Mn2NiZnAl4 (Pmmm); DFT-r2SCAN; mean density of states in a window of roughly ±0.2 eV centred on E$_{F}$ 0.384 states/eV per atom; near-E$_{F}$ spin polarization -9.38 %; highest spin magnetic moment among all atomic sites 3.018 Bohr magnetons
HgSiSb2 (R3m); DFT (LDA); mean density of states in a window of roughly ±0.2 eV centred on E$_{F}$ 0.351 states/eV per atom